Simulation summary

At the r2SCAN level, the (210) iron monoaluminide surface (space group P4/mmm) shows a specific surface energy of 2.1 J m-2.